At the PBEsol, at 300 K with vibrations level, cubic AgZn<sub>2</sub> [Fd-3m] shows an atomic volume at 300 K with phonon contributions (PBEsol) of 14.99 Å3/atom. According to DFT (r2SCAN), rhombohedral NaYTe<sub>2</sub> [R-3m] has an electron density-of-states effective mass of 1.366 m₀, an effective electron mass m<sub>n</sub>* in the direction of lowest mass of 0.44 m₀, a heaviest principal electron mass of 0.69 m₀, a vertical energy gap from the conduction band edge to the next band up of 2.14 eV, a density of states effective mass of holes m<sub>dh</sub> of 1.148 m₀ and an effective hole mass m<sub>h</sub>* along the direction of smallest mass of 0.39 m₀. At the DFT (r2SCAN) level, Ge3TeS2 [Pnma] shows a V/N of 25.3 Å3/atom. According to DFT (r2SCAN), cubic LiMgPdZn [F-43m] has a r2SCAN resistivity of a square wire of width 8 nm at 300 K of 18.2 μΩ-cm. According to DFT (r2SCAN), rhombohedral Co<sub>2</sub>(CN<sub>2</sub>)<sub>3</sub> [R-3c] has a density of 3.71 g/cm³, a decomposition energy ΔE<sub>d</sub> (compound minus competing phases) of 172 meV atom⁻¹ and a cohesion energy of 5.37 eV per atom. At the DFT (r2SCAN) level, tetragonal MoAlP [I4mm] shows a net spin moment of 0.00 μB per atom. According to r²SCAN+rVV10, tetragonal Rb<sub>2</sub>ZnO<sub>2</sub> [I4/mmm] has a density of 3.98 g/cm³, a decomposition energy ΔE<sub>d</sub> (compound minus competing phases) of 41 meV atom⁻¹ and a cohesion energy of 3.24 eV per atom. According to r²SCAN with the coupling to phonons, Au3In [Pmmn] has a r2SCAN Sommerfeld coefficient of 4.36 mJ/(mol K²).